Computed values

Compound	Space group	System	Functional	Remark	Result	lab value
SrZrO3	Pm-3m	at 5 GPa	PET-MAD-S 1.6 (machine-learned potential)	-	Voigt–Reuss–Hill shear modulus 100.9 GPa; Young's modulus (Voigt–Reuss–Hill average) 255.4 GPa; elastic tensor component C<sub>11</sub> 378.2 GPa; elastic tensor component C<sub>12</sub> 82.46 GPa; elastic tensor component C<sub>44</sub> 77.84 GPa; Poisson's ratio (Hill) 0.265	SrZrO3 (Pnma) at ambient pressure: Poisson's ratio = 0.25; SrZrO3 (perovskite, Pnma): Young's modulus = 169.5 GPa (ceramic, pressureless sintered, nanoindentation)
B1 cadmium telluride	-	-	GGA-PBEsol	-	mass density 7.386 g cm⁻³; mean nearest-neighbour (NN) spacing 2.999 Å; a-axis length 5.998 Å; mean distance between the cadmium site and the 6 closest atoms 2.999 Å	CdTe (F-43m): density = 5.86 g/cm³ (300 K)
Al3AsSb2	I-4m2	-	PBE+D3	-	ΔH<sub>f</sub> -0.26 eV per atom	-
zinc blende aluminum arsenide	-	uniaxial [111] strain of +0.75%	GGA-PBEsol	-	minimum optical phonon frequency ω<sub>min</sub> at the Γ point (imaginary modes negative) 350.4 cm⁻¹	-
BiCd<sub>3</sub>PAs<sub>2</sub>	P-6m2	at the lattice parameters of Mg<sub>3</sub>BiPAs<sub>2</sub>	PBE+D3	-	computed band-gap energy 0.00 eV	-
GaInSc<sub>2</sub>O<sub>6</sub>	P-3m1	uniaxial [0001] strain of +0.75%	GGA-PBE	-	computed E<sub>g</sub>^dir 1.996 eV	-
As<sub>4</sub>SeO	Pc	pressure: 1 GPa	rev-vdW-DF2	-	volume per atom 19.8 A^3/atom	-
Sr3Al2Sn2	Immm	+4.5% biaxial strain in the (001) plane	r²SCAN	-	average DOS within approximately ±0.2 eV of the Fermi level 0.270 states/eV per atom	-
monoclinic AlGaIn₄P₆	Cm, No. 8	-	GGA-PBEsol	-	computed band-gap energy 0.96 eV	-
Sn<sub>3</sub>Ni<sub>2</sub>MnO<sub>9</sub>	C2/c	-	PBE+U	-	largest on-site spin moment 4.570 Bohr magnetons	-
MnAs	Fm-3m	-	GGA-PBE	doubtful: it includes the strain energy of another functional's geometry	total-energy difference E − E_Pnma 189.4 meV/atom	-
HgPbS<sub>2</sub>	P-4m2	-	GGA-PBE	without LO-TO splitting	highest-frequency Γ mode without LO–TO splitting 237 cm⁻¹	-
low quartz (silica)	-	+0.75% biaxial strain parallel to (0001)	PET-OMat-S (machine-learned potential)	-	elastic strain energy 0.413 meV/atom; mean biaxial stress (tension positive) 0.656 GPa	-
TiZrHf<sub>2</sub>O<sub>8</sub>	Pmm2	-	LDA	-	ΔH<sub>f</sub> -3.78 eV per atom	-
InCdScO<sub>4</sub>	R3m	-	HSE	-	computed band-gap energy 2.80 eV	-
titanium dioxide (TiO<sub>2</sub>)	Pca2<sub>1</sub>	at the lattice parameters of ZrO<sub>2</sub>	LAK	-	computed band-gap energy 2.55 eV	unstrained TiO2 (phase not stated): band gap = 3.2 eV
AuIn2	Fm-3m	-	PET-OMat-S (machine-learned potential)	-	ΔH<sub>f</sub> -0.26 eV per atom	formation enthalpy = -18 kcal/mol (298.15 K)
MnAsS	Pnma	-	MACE-MPA-0 (machine-learned potential)	not the ground state	volume per atom 20.8 A^3/atom	-
Ga<sub>3</sub>InSc<sub>2</sub>N<sub>6</sub>	Amm2	-	PET-MAD-S 1.6 (machine-learned potential)	-	volume per atom 10.6 A^3/atom	-
SrAl2ZrO6	P4/mmm	-	rigid-ion Morse (force field)	-	Voigt–Reuss–Hill shear modulus 86.71 GPa; Young's modulus (Voigt–Reuss–Hill average) 228.2 GPa; elastic tensor component C<sub>11</sub> 263.4 GPa; elastic tensor component C<sub>12</sub> 212.3 GPa; elastic tensor component C<sub>13</sub> 142.0 GPa; elastic tensor component C<sub>33</sub> 336.2 GPa	-
NiTaSi<sub>2</sub>	Pmn2<sub>1</sub>	-	PET-OMat-S (machine-learned potential)	-	Voigt–Reuss–Hill shear modulus 52.06 GPa; Young's modulus (Voigt–Reuss–Hill average) 142.4 GPa; Poisson's ratio (Hill) 0.367; longitudinal sound speed in the polycrystalline material 5.204 km s⁻¹; shear sound speed (polycrystalline) 2.384 km s⁻¹; elastic-constant Debye temperature T<sub>D</sub> 336.7 K	-
AuTeI	P2<sub>1</sub>/c	-	PBE+D4	doubtful: it includes the strain energy of another functional's geometry	ΔH<sub>f</sub> -0.23 eV per atom	-
Zn<sub>6</sub>Cd<sub>2</sub>SeS<sub>5</sub>Te<sub>2</sub>	Cmm2	(001) plane strained biaxially by +2%, remaining dimensions unchanged	GGA-PBE	-	electron effective mass 0.10 m_e	-
phenacite-type germanium nitride	-	uniaxial [0001] strain of +1.6%	GGA-PBE	-	average transverse strain -0.311 %	-